First-principles data

W2Se3S (Cm) by PBE+D3(BJ) (remark: doubtful) -> conduction-band effective mass 0.46 m0
Al4PAsSb2 (Cm) by r2SCAN meta-GGA -> conduction-band effective mass 0.16 m0
GaAsP2 (Cm) by PBE+D3(BJ) (remark: doubtful) -> conduction-band effective mass 0.29 m0
PbC2O4 (P-1), sheet, 2 layers by rev-vdW-DF2 (remark: doubtful) -> conduction-band effective mass 4.47 m0
ScInGeSiO7 (P1) by GGA-PBEsol -> conduction-band effective mass 0.43 m0
In2Al3As4P (Imm2) by PBE+D3 -> conduction-band effective mass 0.09 m0
In4Se3S (Pm), sheet, 1 layer by r2SCAN+D3(BJ) -> conduction-band effective mass 0.22 m0
LaSi2TaO8 (I-4m2) by PW91 -> conduction-band effective mass 2.18 m0
In2Ga3AlN6 (Pm) by mBJ -> conduction-band effective mass 0.19 m0
ZnHfO3 (R3c) by GGA-PBE -> conduction-band effective mass 0.39 m0
Mg4SnGeSi2O12 (P1) by GGA-PBEsol -> conduction-band effective mass 0.47 m0
ZrHfGeSiO8 (Pmmm) by GGA-PBE -> conduction-band effective mass 0.32 m0